DFT results

DFT-PBEsol run on Ta₂AgS₄, isolated sheet finished: avg. NN distance rNN = 2.498 angstrom, geometric thickness (center to center of the outermost atoms) = 10.00 angstrom, unit cell dimension a = 3.340 angstrom, mean distance between the silver site and the 6 closest atoms = 2.729 angstrom
DFT-PBE run on rutile SnO₂ finished: incompressibility = 172 GPa; vs experiment: bulk modulus 218 GPa (cassiterite, isothermal)
optB88-vdW run on ZrHf₂Sr₃O₉ in P4/mmm finished: electron effective mass m* = 0.51 m_e
DFT-PBEsol run on Hf₃SnPb₂O₉ in P3̄m1 finished: heat of formation = -2.50 eV/atom
PET-MAD-S 1.6 (machine-learned potential) run on NbTiGe₂Si₂ in F222, -2% [010] uniaxial strain finished: cell volume per atom = 14.9 Å³/atom
DFT-PBE run on NaLuO2 in I41/amd, +2.25% biaxial strain in the (001) plane finished: E_strain = 9.767 meV/atom, ⟨σ∥⟩ (tension positive) = 5.339 GPa
GLLB-SC run on AlBN2 in P3m1, -2% biaxial strain in the (0001) plane (remark: doubtful) finished: electron effective mass m* = 0.54 m_e
WC run on PtFeGe₂ in P2₁ (remark: doubtful: it includes the strain energy of another functional's geometry) finished: heat of formation = -0.19 eV/atom
PET-OMAD-S (machine-learned potential) run on hcp Hf in P63/mmc, -0.75% biaxial strain in the (10-10) plane finished: lowest q = 0 optical phonon frequency ν_opt (minus sign if imaginary) = 75.83 cm⁻¹
DFT-PBEsol run on ordered Hf₀.₅Zr₀.₅NbSi₂ in Pmmm finished: longest Si bond length in the first coordination shell = 3.044 angstrom
DFT (LDA) run on cubic VN finished: average DOS within approximately ±0.2 eV of the Fermi level = 0.843 states/eV per atom, avg. Fermi velocity vF = 4.344 10⁵ m/s
DFT-PBEsol run on GaTe, isolated sheet, same cell size and shape as GaSe finished: EA = 3.66 eV
EAM (force field) run on FePd4 in R-3m finished: incompressibility = 187 GPa
DFT-PBEsol run on Co2CuAl3 in C2/m, -3.6% biaxial strain in the (001) plane finished: net spin moment = 0.15 μ_B/atom
SevenNet-0 (machine-learned potential) run on CrNbZrN₃ in Imm2 finished: cell volume per atom = 10.9 Å³/atom
DFT-HSE06 run on InMn₂LiTe₄ in I4̄2m finished: net spin moment = 0.00 μ_B/atom